{"formula": "Ba12CoHf10NbO36", "sg": "R3m", "xc": "r2SCAN+rVV10", "magnetic moment per atom [μ_B/atom]": 0.00}
{"formula": "tetragonal V₂WO₆", "sg": "P4₂/mnm", "xc": "r²SCAN", "bulk modulus B0 [GPa]": 223}
{"formula": "triclinic Si₄B₃₀As₄P", "sg": "P-1", "xc": "HSE06", "theoretical direct gap Eg^dir [eV]": 3.53}
{"formula": "Cs3KPdPtC4", "sg": "Cm", "xc": "r²SCAN", "modulus of rigidity [GPa]": 13, "Young's modulus E [GPa]": 36}
{"formula": "rhombohedral HfTiSn₂O₆", "sg": "R-3", "xc": "r²SCAN", "atomic volume [A^3/atom]": 13.1}
{"formula": "tetragonal CeSn₇O₁₆", "sg": "P-42₁m", "case": "nonmagnetic calculation", "xc": "HSE06", "formation energy [eV/atom]": -1.87}
{"formula": "hexagonal Li₂Hg", "sg": "P6₂22", "case": "(10-12) slab", "xc": "r²SCAN", "surface energy σ [J m-2]": 0.61}
{"formula": "orthorhombic La₂O₂Te₅", "sg": "Cmcm", "xc": "r²SCAN", "width of the transparency window above the lowest plasmon [eV]": 0.00, "bandwidth of hyperbolic dispersion [eV]": 2.98, "C*": 6, "L*": 86, "color coordinate a*": -2, "CIE b*": 6}
{"formula": "tetragonal Ti₂V₇Ag₃Cd₄", "sg": "P4/mmm", "case": "spin-orbit: if heavy", "xc": "isotropic Eliashberg theory in r2SCAN", "r2SCAN-based isotropic Migdal–Eliashberg critical temperature corrected for spin-orbit interaction where applicable [K]": 23.1}
{"formula": "rhombohedral Ba₂CeCd₂As₄", "sg": "R-3m", "case": "temperature: 600, bands: hse06, carriers: holes, doping: 19", "xc": "strained cells' levels (r2SCAN, without spin-orbit coupling)", "hole deformation potential [eV]": 2.5}
{"formula": "Cr2O3", "sg": "C2/m", "xc": "r2SCAN+U", "magnetic moment per atom [μ_B/atom]": 0.00}
{"formula": "trigonal ScInGa₂S₆", "sg": "P3₁", "xc": "r²SCAN", "crystal density [g/cm³]": 3.43, "E_compound − E_competing phases [meV/atom]": 49, "atomisation energy per atom [eV/atom]": 4.09}
{"formula": "monoclinic Sc₁₀Ti₄N₁₅", "sg": "C2/m", "case": "(22-1) slab", "xc": "r²SCAN", "surface energy σ [J m-2]": 1.42}
{"formula": "orthorhombic AgCrVO₃F₃", "sg": "Pnma", "xc": "r2SCAN+U", "atomic volume [A^3/atom]": 12.6}
{"formula": "Ti5Cd2C3", "sg": "R-3m", "xc": "PBEsol", "atomic volume [A^3/atom]": 13.6}
{"formula": "AgIn(SeO4)2", "sg": "C2/m", "xc": "r²SCAN", "lattice thermal conductivity along the most conductive direction at 300 K (BTE, r2SCAN) [W m-1 K-1]": 1.67}
{"formula": "PdPt4S5", "sg": "P42/m", "xc": "r²SCAN", "crystal density [g/cm³]": 9.29, "E_compound − E_competing phases [meV/atom]": 0, "atomisation energy per atom [eV/atom]": 4.69}
{"formula": "hexagonal Re₂RuOs", "sg": "P-6m2", "xc": "time-dependent r2SCAN", "position of the main maximum of −Im(1/ε) in TD-DFT [eV]": 29.8}
{"formula": "tetragonal Sc₃C₄", "sg": "P4/mmm", "xc": "r²SCAN", "highest zone-centre vibrational wavenumber excluding the longitudinal-optical (LO) shift [1/cm]": 1610, "lowest optical phonon frequency [1/cm]": 140, "r.m.s. frequency √⟨ω²⟩ of the vibrational modes [1/cm]": 532}
{"formula": "trigonal CaSn(OH)₂S₂", "sg": "P-3m1", "xc": "HSE06 with spin-orbit coupling where it matters, over all directions", "average electron effective mass [mₑ]": 0.55}
{"formula": "monoclinic SrMg(TeO₃)₂", "sg": "P2₁/c", "xc": "r²SCAN", "r2SCAN-BTE κl ∥ a at 300 K [W m-1 K-1]": 1.01, "phonon thermal conductivity along b at 300 K from r²SCAN Boltzmann transport calculations [W m-1 K-1]": 0.98, "κL,c(300 K) from DFT (r2SCAN) + phonon BTE [W m-1 K-1]": 1.53, "phonon mean free path at 50% cumulative lattice thermal conductivity at 300 K (BTE, r2SCAN) [nm]": 6.8, "Tr(κL)/3 of the isotopically pure material at 300 K (BTE, r2SCAN functional) [W m-1 K-1]": 1.18, "τ_4ph⁻¹/τ_tot⁻¹ for heat-carrying modes (r2SCAN-BTE, T = 300 K) [%]": 14.0}
{"formula": "tetragonal Cu₂ZnGeTe₄", "sg": "I-4", "xc": "r²SCAN", "modulus of rigidity [GPa]": 27, "Young's modulus E [GPa]": 69}
{"formula": "monoclinic Hg₃MoO₄", "sg": "P2/c", "xc": "r2SCAN+rVV10", "magnetic moment per atom [μ_B/atom]": 0.00}
{"formula": "monoclinic Pb₂S₃", "sg": "C2/m", "xc": "HSE06", "theoretical direct gap Eg^dir [eV]": 0.14}